Calculated properties

## α-quartz SiO₂ (P3₂21, no. 154), O-Zr pair (Oᵢ–Zr_{Si}), charge +2, spin 1, about C1 symmetry, nucleus: O with 2 Si at 1.61 to 1.62 Å, 2.57 Å from the atom with the most spin
DFT-HSE06 results
oxygen-17 hyperfine interaction tensor eigenvalue closest to zero: -0.02 MHz
¹⁷O A-tensor eigenvalue of intermediate magnitude: 0.02 MHz
principal component of A(¹⁷O) with the largest absolute value: -4.17 MHz
core correction A1c to the ¹⁷O Fermi-contact hyperfine coupling: 0.81 MHz

## monoclinic HfO₂, Fe interstitial (Feᵢ), charge 0, spin 1, about C1 symmetry, nucleus: O with 1 Fe at 2.02 Å and 3 Hf at 2.11 to 2.17 Å, 2.02 Å from the atom with the most spin
DFT-HSE06 results
oxygen-17 hyperfine interaction tensor eigenvalue closest to zero: -7.29 MHz
¹⁷O A-tensor eigenvalue of intermediate magnitude: -8.31 MHz
principal component of A(¹⁷O) with the largest absolute value: -17.6 MHz
core correction A1c to the ¹⁷O Fermi-contact hyperfine coupling: 2.21 MHz

## rutile TiO₂, Fe dopant on a Ti site (Fe_{Ti}), charge +2, spin 2, about Cs symmetry, nucleus: O with 1 Fe at 1.90 Å and 2 Ti at 1.95 to 2.00 Å, 1.9 Å from the atom with the most spin, mean of 2 alike
DFT-HSE06 results
oxygen-17 hyperfine interaction tensor eigenvalue closest to zero: -2.59 MHz
¹⁷O A-tensor eigenvalue of intermediate magnitude: 3.92 MHz
principal component of A(¹⁷O) with the largest absolute value: -8.98 MHz
core correction A1c to the ¹⁷O Fermi-contact hyperfine coupling: 1.47 MHz

## sapphire (Al₂O₃), N interstitial (Nᵢ), charge +1, spin 1, about C1 symmetry, nucleus: O with 4 Al at 1.87 to 1.99 Å, 2.47 Å from the atom with the most spin
DFT-HSE06 results
remark: a lower, rearranged state exists; the ground state is unsure
oxygen-17 hyperfine interaction tensor eigenvalue closest to zero: -4.47 MHz
¹⁷O A-tensor eigenvalue of intermediate magnitude: -4.54 MHz
principal component of A(¹⁷O) with the largest absolute value: -17.4 MHz
core correction A1c to the ¹⁷O Fermi-contact hyperfine coupling: 3.16 MHz

## InGaZnO4 (P2/m), F on O's site next to Li on Zn's site, Ga and Zn ordered in rows, charge +1, spin 1/2, on the O site with 3 In and 1 Zn at a mean 2.12 Å, about Cs symmetry, nucleus: O with 2 Ga at 1.91 to 2.09 Å and 2 Zn at 1.98 to 2.02 Å, 2.69 Å from the atom with the most spin, mean of 2 alike
DFT-HSE06 results
oxygen-17 hyperfine interaction tensor eigenvalue closest to zero: 1.73 MHz
¹⁷O A-tensor eigenvalue of intermediate magnitude: 1.81 MHz
principal component of A(¹⁷O) with the largest absolute value: -21.7 MHz
core correction A1c to the ¹⁷O Fermi-contact hyperfine coupling: 6.36 MHz

## wurtzite ZnO, Zn vacancy (V_{Zn}), charge 0, spin 1, about Cs symmetry, nucleus: O with 4 Zn at 1.96 to 1.98 Å, 3.02 Å from the atom with the most spin, mean of 2 alike
DFT-HSE06 results
oxygen-17 hyperfine interaction tensor eigenvalue closest to zero: 0.84 MHz
¹⁷O A-tensor eigenvalue of intermediate magnitude: 0.91 MHz
principal component of A(¹⁷O) with the largest absolute value: -7.10 MHz
core correction A1c to the ¹⁷O Fermi-contact hyperfine coupling: 2.19 MHz

## ordered Hf₀.₅Zr₀.₅O₂ (Pc, no. 7), Ti dopant on a Hf site (Ti_{Hf}), polar orthorhombic phase, Hf and Zr in alternate (001) planes, charge -2, spin 1, about C1 symmetry, nucleus: O with 1 Zr at 2.03 Å, 1 Hf at 2.06 Å and 1 Ti at 2.15 Å, 2.15 Å from the atom with the most spin
DFT-HSE06 results
oxygen-17 hyperfine interaction tensor eigenvalue closest to zero: 3.14 MHz
¹⁷O A-tensor eigenvalue of intermediate magnitude: 3.52 MHz
principal component of A(¹⁷O) with the largest absolute value: 4.10 MHz
core correction A1c to the ¹⁷O Fermi-contact hyperfine coupling: -0.25 MHz

## Si₂N₂O (Cmc2₁, no. 36), N vacancy (V_{N}), charge +2, spin 1/2, about C1 symmetry, nucleus: O with 2 Si at 1.59 to 1.65 Å, 1.59 Å from the atom with the most spin
DFT-HSE06 results
remark: this charge is never the stable one
oxygen-17 hyperfine interaction tensor eigenvalue closest to zero: -20.3 MHz
¹⁷O A-tensor eigenvalue of intermediate magnitude: -20.8 MHz
principal component of A(¹⁷O) with the largest absolute value: -42.4 MHz
core correction A1c to the ¹⁷O Fermi-contact hyperfine coupling: 5.49 MHz